Computed values

crystal	space group	theory	remark	calculated bandgap [eV]
PbTeO3	#76	HSE06	-	3.82
AlNSCl3	#14	r²SCAN+rVV10	-	2.76
silver copper magnesium fluoride Ag2CuMgF6	#14	HSE06	-	3.91
TbBrCl2	C2/m	HSE06	4f levels left out	5.31
intermetallic MgNbRuIr	#216	HSE06	-	0.00
sodium yttrium neptunium selenide Na4YNp3Se8	#166	HSE06	-	1.67
BiCrO4	P21/c	HSE06	-	2.10
CaMgSbI	#166	HSE06	-	2.07
Mg2RhIn3	P63/mmc	r²SCAN	-	0.00
Sr3(Se2O5)(SeO3)Cl2	Pnma	HSE06	-	4.93
lead zinc nickel oxide PbZnNiO4	#74	r²SCAN+U	-	0.55
thallium uranium vanadium sulfide Tl2UV2S6	#12	HSE06	-	0.74
lanthanum gold antimonide LaAu3Sb2	#2	HSE06	-	0.00
CaBi2F12	P-1	HSE06	-	4.99
Ca2MnSbO6	#2	r²SCAN+U	-	1.44
(I2)(AsF6)	#12	HSE06	-	1.19
barium copper plutonium nitride BaCuPu2N4	#63	HSE06	-	0.00
Li2Fe(HPO4)(PO4)	P21	HSE06	-	3.91
rubidium copper protactinium telluride Rb2Cu2PaTe4	#12	r²SCAN+rVV10	-	0.56
RaSiH6	#166	HSE06	-	2.76
C10H20CuN2O6	#14	HSE06	-	4.27
sodium barium tungsten oxide Na2Ba4W2O11	#38	HSE06	-	4.85
SrGeMoO5	#15	HSE06	-	1.27
NH4BH4	#28	HSE06	-	6.96
intermetallic Ba7Ca5	#12	r²SCAN	-	0.00
CsTlCO3	#12	HSE06	-	4.15
Sr2SbCl	#141	HSE06	-	1.38
intermetallic Cr2MnCo5	#139	r²SCAN	-	0.00
zirconium titanium antimonide ZrTi3Sb4	#146	r²SCAN	-	0.00
BaGaSiH	#156	HSE06	-	1.00
HfGeS	#139	HSE06	-	0.00
olivine-type Mg2SiSe4	-	HSE06	-	3.07